{"compound": "Sr4ZnCuO6", "space_group": "C2/m", "method": "GGA-PBEsol", "G_H [GPa]": 54.62, "Hill-averaged Young's modulus [GPa]": 139.4, "largest single-site spin moment (m_max) [μ_B]": 0.496, "Poisson's ratio (Voigt–Reuss–Hill average)": 0.276, "v_L (polycrystal) [km/s]": 5.654, "transverse elastic wave velocity in the polycrystal [km/s]": 3.146}
{"compound": "PbZn2Te3", "space_group": "Imm2", "method": "GAM", "remark": "doubtful: the cell is unstable against strain in DFT", "G_H [GPa]": 4.92, "Hill-averaged Young's modulus [GPa]": 13.93, "Poisson's ratio (Voigt–Reuss–Hill average)": 0.416, "v_L (polycrystal) [km/s]": 2.527, "transverse elastic wave velocity in the polycrystal [km/s]": 0.959, "Debye temperature from elastic constants [K]": 96.93}
{"compound": "ordered ZnSn0.5Si0.5O3", "space_group": "R3", "method": "SevenNet-l3i5+D3(BJ) (machine-learned potential)", "G_H [GPa]": 96.94, "Hill-averaged Young's modulus [GPa]": 251.5, "single-crystal elastic constant C11 [GPa]": 376.7, "single-crystal elastic constant C12 [GPa]": 167.8, "single-crystal elastic constant C13 [GPa]": 128.8, "single-crystal elastic constant C33 [GPa]": 284.4}
{"compound": "TiAg2", "space_group": "P4/nmm", "method": "GGA-PBEsol", "G_H [GPa]": 36.22, "Hill-averaged Young's modulus [GPa]": 98.69, "single-crystal elastic constant C11 [GPa]": 194.8, "single-crystal elastic constant C12 [GPa]": 60.04, "single-crystal elastic constant C13 [GPa]": 106.8, "single-crystal elastic constant C33 [GPa]": 138.7}
{"compound": "Hf2AuB2", "space_group": "Cmmm", "method": "PET-OMAD-S (machine-learned potential)", "G_H [GPa]": 97.21, "Hill-averaged Young's modulus [GPa]": 245.3, "Poisson's ratio (Voigt–Reuss–Hill average)": 0.262, "v_L (polycrystal) [km/s]": 4.614, "transverse elastic wave velocity in the polycrystal [km/s]": 2.620, "Debye temperature from elastic constants [K]": 364.2}
{"compound": "CaMg3O4", "space_group": "Cmmm", "method": "r²SCAN", "G_H [GPa]": 109.3, "Hill-averaged Young's modulus [GPa]": 264.2, "Poisson's ratio (Voigt–Reuss–Hill average)": 0.208, "v_L (polycrystal) [km/s]": 9.184, "transverse elastic wave velocity in the polycrystal [km/s]": 5.575}
{"compound": "SrScCuTe3", "space_group": "P21/m", "method": "PET-OMat-S (machine-learned potential)", "G_H [GPa]": 18.59, "Hill-averaged Young's modulus [GPa]": 47.84, "Poisson's ratio (Voigt–Reuss–Hill average)": 0.286, "v_L (polycrystal) [km/s]": 3.369, "transverse elastic wave velocity in the polycrystal [km/s]": 1.843, "Debye temperature from elastic constants [K]": 198.5}
{"compound": "yttrium orthoaluminate", "space_group": "P21/m", "method": "DFT-LDA", "G_H [GPa]": 61.14, "Hill-averaged Young's modulus [GPa]": 161.7, "Poisson's ratio (Voigt–Reuss–Hill average)": 0.322, "v_L (polycrystal) [km/s]": 7.454, "transverse elastic wave velocity in the polycrystal [km/s]": 3.817, "expt.": "YAlO3 (perovskite structure, Pnma): longitudinal speed of sound 8.12 km/s (polycrystal), transverse speed of sound 4.57 km/s (polycrystal)"}